Computed values

LDA predicts that C6H5BrN2 (P-1) has a computed band gap of 1.9 eV. PBEsol gives barium zirconium tin sulfide (Ba2ZrSnS6) (#31) a computed band gap of 1.1 eV. GW (G0W0 from PBEsol) predicts that L10 RhTi ((001) biaxial strain, ε = -1%) has a computed band gap of 0.0 eV. Experiment gives unstrained RhTi (phase not stated) a band gap of 0 eV (a metal, no gap). TASK predicts that aluminum molybdenum oxide (Al6MoO12) (#148) has a computed band gap of 3.2 eV.